DFT results

NbMo2Pt in Ama2; GGA-PBEsol (remark: without LO-TO splitting); highest-frequency Γ mode without LO–TO splitting: 295 cm^-1
TiMo6Co in C2/m, No. 12, neutral Mo vacancy (next to 3 Co, 10 Mo and 1 Ti), 24-site supercell, all Δμ = 0 relative to the elemental phases; r²SCAN; formation energy E_f: 2.74 eV
Pt2NiCuAl6(010) surface in Cm, No. 8, film thickness 6.2 Å; r²SCAN; mean nearest-neighbour distance: 2.458 Å; slab thickness between the outermost nuclei: 4.298 Å; closest atom–atom distance: 2.354 Å
rubidium copper trichloride (RbCuCl3) in I4/mmm, No. 139; LDA (remark: doubtful: it includes the strain energy of another functional's geometry); enthalpy of formation: -1.36 eV per atom
K2PdS2 in Cmc21, No. 36; AM05; electron band mass: 0.75 m0
Co2Pt, (001) film, about 11 Å thick, with Ni for the outermost Co; HISS; computed bandgap: 0.00 eV
Al4Co4Ni4Cu3Ag in Immm, No. 71; GGA-PBEsol; volume: 11.5 Å³/atom
Hf2NiAl3 in R-3m, neutral Hf vacancy, 24-atom cell; LAK; density of states N(E) averaged over approximately E_F ± 0.4 eV: 0.621 states/eV per atom
α-silver gallium oxide, W on the Ga site, 1/7 substitution; GAM (remark: doubtful); total spin moment m_s of the cell: 0.002 μ_B; maximum local spin moment: 0.000 μ_B
ordered K0.5Na0.5CuTe(11-20) surface in P-3m1, No. 164, film thickness 11.0 Å; SCAN+rVV10; valence band maximum below the vacuum level: 4.19 eV
Mg2MnPd3(10-10) surface in P-3m1, No. 164, film thickness 3.8 Å; HSE (remark: not the ground state); computed bandgap: 0.00 eV
HPbSeBr in C2/m, neutral Se-on-Pb antisite, 24-atom cell; HSE; computed widest band gap in the vicinity of the Fermi level: 2.308 eV; computed HOMO-LUMO gap: 2.308 eV